{"compound": "clean NiAl(110)", "system": "ordered monolayer of the phosphonic acid C11H23O3P (R-PO(OH)2 → RPO3H* + ½ H2, R = undec-10-enyl), 4.33 molecules per nm², 1 per cell", "method": "r²SCAN+rVV10 on rev-vdW-DF2 geometries", "remark": "not checked against measurements", "energy change per molecule on reaction of the gas with the uncoated surface (negative if energy is released) [eV]": -3.19, "work function of the bare surface [eV]": 4.90}
{"compound": "unmodified tantalum (110)", "system": "ordered monolayer of the sulfonic acid C18H38O3S (R-SO3H → RSO3* + ½ H2, R = octadecyl), 5.21 molecules per nm², 2 per cell", "method": "optB88-vdW on rev-vdW-DF2 geometries", "remark": "not checked against measurements", "energy change per molecule on reaction of the gas with the uncoated surface (negative if energy is released) [eV]": -4.63}
{"compound": "bare rutile SnO2(110)", "system": "ordered monolayer of the alcohol C10H5F17O (R-OH → RO* + H*, R = 1H,1H,2H,2H-perfluorodecyl, H* on a surface anion), 2.33 molecules per nm², 1 per cell", "method": "optB88-vdW on rev-vdW-DF2 geometries", "remark": "not checked against measurements; sensitive to the slab's thickness", "energy change per molecule on reaction of the gas with the uncoated surface (negative if energy is released) [eV]": -2.91}
{"compound": "α-Al2O3 (surface orientation (1-102), no adsorbates)", "system": "ordered monolayer of the sulfonic acid C18H38O3S (R-SO3H → RSO3* + H*, R = octadecyl, H* on a surface anion), 2.74 molecules per nm², 2 per cell", "method": "optB88-vdW on rev-vdW-DF2 geometries", "remark": "not checked against measurements", "energy change per molecule on reaction of the gas with the uncoated surface (negative if energy is released) [eV]": -5.44}
{"compound": "bare Au(111)", "system": "ordered monolayer of the carboxylic acid C8H8O2 (R-COOH → RCOO* + ½ H2, R = benzyl), 3.92 molecules per nm², 2 per cell", "method": "optB88-vdW on rev-vdW-DF2 geometries", "remark": "not checked against measurements; without the herringbone reconstruction", "energy change per molecule on reaction of the gas with the uncoated surface (negative if energy is released) [eV]": -0.42}